DFT results

crystal & space group & case & method & result \\
\hline
CaBr2 (calcium bromide) & - & slab model of the (001) surface, about 11 Å thick, with Sn for the outermost Ca & DFT (PBE) & average nearest-neighbor distance ⟨dNN⟩ 2.842 Å; thickness d from the bottommost to the topmost atom 8.677 Å; substituent–host nearest-neighbor distance in the film 2.804 Å \\
MoB4 (molybdenum tetraboride) & Immm, #71 & B_i^{0}, 25-atom cell & DFT (PBEsol) & N(E) within ~0.4 eV of EF 0.155 states/eV per atom \\